Task: estimate the optB86b-vdW result for BaNiSn [#198] (remark: doubtful: it includes the strain energy of another functional's geometry).
Answer: formation energy -0.51 eV atom⁻¹

Q: What does DFT (PBEsol) give for Ru3OsP2O10 [C2/m]?
A: The formation energy is -1.21 eV atom⁻¹.

Task: estimate the MS0 result for Re2SSe3 [P-1] (remark: doubtful: it includes the strain energy of another functional's geometry).
Answer: formation energy -0.37 eV atom⁻¹

Q: What does SCAN+rVV10 give for ordered Si3.5Ge2.5C [#5] (remark: doubtful: it includes the strain energy of another functional's geometry)?
A: The formation energy is 0.09 eV atom⁻¹.

Q: What does r2SCAN+SOC give for Ta3V3Rh2 [R32] (remark: doubtful: it includes the strain energy of another functional's geometry)?
A: The formation energy is -0.34 eV atom⁻¹.

Task: estimate the DFT-LDA result for CaPtPdGa2 [P4/nmm] (remark: doubtful: it includes the strain energy of another functional's geometry).
Answer: formation energy -0.84 eV atom⁻¹

Q: What does DFT (PBEsol) give for ordered Hf1.5Ti0.5Ru [#38]?
A: The formation energy is -0.46 eV atom⁻¹.

Task: estimate the DFT (PBEsol) result for B2NP [#31].
Answer: formation energy -0.40 eV atom⁻¹

Task: estimate the DFT (r2SCAN) result for AgBi8Cu3Pt4 [#164].
Answer: formation energy -0.12 eV atom⁻¹

Task: estimate the SevenNet-l3i5 (machine-learned potential) result for B2Ba2CaS6 [#12].
Answer: formation energy -1.42 eV atom⁻¹

Task: estimate the r2SCAN+rVV10 result for CrTe3Se8 [P-3m1] (remark: doubtful: it includes the strain energy of another functional's geometry).
Answer: formation energy -0.15 eV atom⁻¹

Task: estimate the hybrid DFT (HSE06) result for Mg2CdSe3 [C2/m].
Answer: formation energy -1.12 eV atom⁻¹

Task: estimate the PET-OMAD-S (machine-learned potential) result for Cu2La3Zn [#123].
Answer: formation energy -0.26 eV atom⁻¹

Q: What does DFT (r2SCAN) give for ZrTa4C5 [I4/mmm]?
A: The formation energy is -0.80 eV atom⁻¹.

Task: estimate the SevenNet-l3i5 (machine-learned potential) result for Cs3NaAu2As2 [Pm].
Answer: formation energy -0.50 eV atom⁻¹

Task: estimate the MS1 result for Hf2ScZr4 [#166] (remark: doubtful: it includes the strain energy of another functional's geometry).
Answer: formation energy 0.01 eV atom⁻¹

Task: estimate the RPA@r2SCAN result for Al3Nb2Rh [#194].
Answer: formation energy -0.62 eV atom⁻¹

Task: estimate the hybrid DFT (HSE06) result for FeIr2 [P-3m1] (remark: doubtful: it includes the strain energy of another functional's geometry).
Answer: formation energy -0.09 eV atom⁻¹

Q: What does MACE-MPA-0 (machine-learned potential) give for HfNbS8Sn2 [#6] (remark: doubtful: it includes the strain energy of another functional's geometry)?
A: The formation energy is -0.79 eV atom⁻¹.

Q: What does SCAN give for NTaTi [#156] (remark: doubtful: it includes the strain energy of another functional's geometry)?
A: The formation energy is -1.25 eV atom⁻¹.

Q: What does DFT (PBEsol) give for YSc2Ti3Pt3 [Amm2]?
A: The formation energy is -0.83 eV atom⁻¹.

Task: estimate the optPBE-vdW result for SnZn2Sb2 [I4cm] (remark: doubtful: it includes the strain energy of another functional's geometry).
Answer: formation energy 0.06 eV atom⁻¹

Q: What does hybrid DFT (HSE06) give for HgMg3STe4Zn [#8]?
A: The formation energy is -0.81 eV atom⁻¹.

Task: estimate the hybrid DFT (HSE06) result for ordered Mg0.2Cd0.8S [#160].
Answer: formation energy -0.90 eV atom⁻¹

Q: What does DFT (PBEsol) give for Ni5O8 [#12] (remark: not the ground state; doubtful)?
A: The formation energy is -0.80 eV atom⁻¹.

Q: What does DFT (PBEsol) give for Ag2AuSn [#63]?
A: The formation energy is -0.02 eV atom⁻¹.

Q: What does DFT (PBEsol) give for CaZrSi2O7 [C2]?
A: The formation energy is -3.12 eV atom⁻¹.

Task: estimate the r2SCAN+rVV10 result for ordered AlP0.625As0.375 [#8] (remark: doubtful: it includes the strain energy of another functional's geometry).
Answer: formation energy -0.67 eV atom⁻¹

Task: estimate the DFT-LDA result for Hg2Zn8S2Te7Se [C2].
Answer: formation energy -0.43 eV atom⁻¹

Q: What does SOGGA give for F18OsRu2Zn3 [#143] (remark: doubtful: the cell isn't fully relaxed)?
A: The formation energy is -1.79 eV atom⁻¹.

Q: What does BLYP give for Bi2LaPd [#129] (remark: doubtful: it includes the strain energy of another functional's geometry)?
A: The formation energy is -0.60 eV atom⁻¹.

Task: estimate the hybrid DFT (HSE06) result for LaMgPd4Sc2 [#166] (remark: doubtful: it includes the strain energy of another functional's geometry).
Answer: formation energy -0.93 eV atom⁻¹